## Cu diffusion along the coincidence interface of Ru(0001) with N-terminated WC-type TaN(0001), 16:13 lattice match, 13.9° rotation, strains of 2.2% and 2.2% in TaN
DFT-PBEsol results
remark: the same calculation in r2SCAN missed its lab check; an idealized interface; not relaxed in its magnetic state
migration barrier of the pair of substitutional Cu and a vacancy on Ru sites (along [2-1-10]): 2.22 eV
migration barrier of the pair of substitutional Cu and a vacancy on Ru sites (along [01-10]): 2.22 eV

## copper diffusion in the Ru lattice
rev-vdW-DF2 results
remark: the same calculation in r2SCAN missed its lab check
migration barrier of the pair of substitutional Cu and a vacancy on Ru sites: 2.07 eV